Calculated properties

Formula	Space group	Case	Theory	Remark	Result	expt.
AgW2 (11-20)	P-3m1	11.6 Å film	SevenNet-l3i5 (machine-learned potential)	-	surface energy per unit area 2.84 J/m2	-
B3 zinc oxide (110)	-	9.7 Å film	rigid-ion Morse (force field)	-	surface energy per unit area 1.29 J/m2	-
Cu2SrN2	P2/m	-	PBE+D4	-	density of states N(E) averaged over approximately EF ± 0.2 eV 0.690 states/eV per atom	-
TiNiGe	Pnma	-	PBE	-	formation energy -0.67 eV atom⁻¹	-
orthorhombic molybdenum digermanide	-	-	LDA	-	density of states N(E) averaged over approximately EF ± 0.4 eV 0.141 states/eV per atom	-
germanium (0001)	P6_3/mmc	5.0 Å film	PBEsol	-	mean nearest-neighbour distance 2.815 angstrom; height difference between the highest and lowest nuclei in the film 2.240 angstrom; minimum distance between any two atoms 2.815 angstrom	-
beta-AlGaO3 (100)	-	11.7 Å film	PBE	doubtful: it includes the strain energy of another functional's geometry	surface energy per unit area 0.61 J/m2	-
WMoSi4	P-1	-	PBEsol	-	a-axis length 3.199 angstrom; unit-cell parameter b 4.517 angstrom; lattice parameter c 6.393 angstrom; theoretical density 8.138 g/cm3; mean nearest-neighbour distance 2.591 angstrom; average distance from Mo to its 10 nearest neighbors 2.606 angstrom	-
ordered LiTa0.5Nb0.5O3	R3	W at the Nb position, 1 in 4	r²SCAN	-	total spin magnetic moment of the cell 1 Bohr magnetons; maximum local spin moment 0.675 Bohr magnetons	-
BiSb3Te6	-	I at the Te position (site 2 of 6) in a sheet, 1 in 12	PBE	-	substitutional energy 0.17 eV	-
gallium(III) telluride (010)	Cc	12.9 Å film	PBE	-	surface energy per unit area 0.25 J/m2	-
ferroelectric orthorhombic hafnium oxide	-	La at the Hf position, 1 in 8	PBEsol	-	total spin magnetic moment of the cell 0.999 Bohr magnetons; maximum local spin moment 0.211 Bohr magnetons	-
Ga2Al2P3Cl3	-	(100) film, about 10 Å thick (on the ordered crystal's own axes), with Sb for the outermost P	PBE	-	calculated bandgap energy 1.35 eV	-
ordered Mg0.6Zn0.4O (100)	C2/m	13.1 Å film	rigid-ion Morse (force field)	-	surface energy per unit area 2.77 J/m2	-
Hg3CdMg2Te6	C2	-	LAK	-	calculated bandgap energy 0.81 eV	-
ordered SrHf0.25Zr0.75O3	P4/m	-	PBE	-	formation energy -3.50 eV atom⁻¹	-
AlSc2N3 (110)	I4/mmm	8.8 Å film	LDA	doubtful: it includes the strain energy of another functional's geometry	surface energy per unit area 1.35 J/m2	-
scandium niobate	P2_1	neutral O vacancy (next to 1 Nb), 24-atom cell	PBE	-	displacement d_max of the most displaced host atom 0.985 angstrom	-
Cu3Pt (100)	P2/m	12.6 Å film	PBEsol	-	density of states N(E) averaged over approximately EF ± 0.2 eV 0.419 states/eV per atom	-
ordered Sn0.5Ge0.5O2 (001)	P2_1/c	10.2 Å film	LDA	-	valence band maximum below the vacuum level 7.42 eV	-
GaSr3N3 (0001)	P6_3/m	5.4 Å film	PBEsol	-	electron affinity 2.55 eV	-
ScLaTe	P4/nmm	-	MACE-MPA-0 (machine-learned potential)	-	average volume per atom 27.8 Å³ per atom	-
NaKTe (001)	Pnma	4.6 Å film	r²SCAN	-	surface energy per unit area 0.26 J/m2	-
Nb2AsP	Imm2	(010) surface, 8.5 Å film	r2SCAN+D3(BJ)-ATM	-	WF 4.62 eV	-
W2MoTaCN3	P3m1	-	PBE	-	theoretical density 13.80 g/cm3; mean nearest-neighbour distance 2.178 angstrom; a-axis length 2.893 angstrom; lattice parameter c 11.59 angstrom; average distance from Mo to its 6 nearest neighbors 2.239 angstrom; average distance from W to its 6 nearest neighbors 2.162 angstrom	-
BiSb5Se2Te7	Cm	-	r2SCAN+rVV10	doubtful: the gap is so narrow that the bands may be inverted	harmonic mean of the directional hole effective masses 0.197 m_0	-
B1 potassium chloride (001)	-	12.4 Å film	PBE	-	calculated bandgap energy 5.15 eV	bulk KCl (rock-salt, Fm-3m): band gap 8.5 eV (approximate)
Ni3IrTi4Si4	Pm	neutral Ir antisite on the Ni site (site 3 of 3), 24-atom cell	r²SCAN	-	density of states N(E) averaged over approximately EF ± 0.4 eV 0.578 states/eV per atom	-
AlB2-type TiB2	P6/mmm	Mo substituting for Ti, 1 in 8	r²SCAN	-	a-axis length 3.033 angstrom; lattice parameter c 3.216 angstrom; average nearest-neighbor distance at the 12-coordinate dopant site 2.388 angstrom; per-atom volume change ΔV/V0 -0.012 %	-
diiron carbide (001)	Pnnm	4.2 Å film	PBEsol	-	net magnetic moment μ 1.30 μ_B/atom	-
Ni2Cu5	C2/m	-	vdW-DF-C09	-	formation energy 0.02 eV atom⁻¹	-
MoW2Si6	C222	-	PBE0	-	calculated bandgap energy 0.93 eV	-